Calculated properties

With SCAN, we obtain for AgInPCl (P-6m2) (under 2 GPa) a volume per atom of 24.4 Å³/atom.
With PBEsol, we obtain for TiAlO3 (R3c) (+1% uniaxial strain along [1-100]) a magnetization M of 0.20 Bohr magnetons per atom.
Calculations on YScInN3 (P3m1) ([11-20]–[1-100] shear strain: +4.5%) with GW (G₀W₀@PBE) yield a theoretical lowest direct bandgap of 2.637 eV.
With rVV10, we obtain for ZnGe2SnO5 (P3m1) an a of 3.243 Å, a density of 5.010 g/cm³ and an average distance from each atom to its closest neighbor of 2.053 Å.
With r²SCAN, we obtain for a two-dimensional crystal of TaS2 (tantalum disulfide) (biaxial in-plane strain ε = +4%) a density of states within about 0.2 eV of the Fermi energy of 0.640 states/eV per atom and a mean in-plane stress (σ_xx + σ_yy)/2 (negative in compression) of 4.150 N/m.
Calculations on GeSi5 (Cm) (under biaxial strain of +2.4% in the (001) plane) with PBEsol yield a strain energy of 14.16 meV/atom and a mean in-plane normal stress in the tension-positive convention of 4.175 GPa.
Calculations on NbWSe2Te2 (P3m1) with rev-vdW-DF2 yield a volume per atom of 23.6 Å³/atom.
Calculations on TiNbCN (R3m) with SevenNet-0 (machine-learned potential) yield an enthalpy of formation of -1.10 eV per atom.
With PBE, we obtain for CuZnS2 (P-4m2) (under biaxial strain of +1% in the (110) plane) an a of 3.726 Å, a c lattice constant of 5.497 Å, a density of 4.203 g/cm³, an average distance from each atom to its closest neighbor of 2.302 Å, a minimum first-shell distance around Cu of 2.289 Å and a maximum first-shell Cu–neighbour separation r_max of 2.289 Å.
With r²SCAN, we obtain for InBSb2 (R3m) (under 3 GPa) a volume per atom of 25.0 Å³/atom.
With r²SCAN, we obtain for Ge2Si (I-4m2) (+2% biaxial strain in (110), no Poisson relaxation) a softest optical mode frequency at q = 0 (negative if unstable) of 83.95 1/cm.
Calculations on a two-dimensional crystal of CdSiSeTe2 with PBEsol (remark: doubtful) yield a work function Φ of 4.74 eV.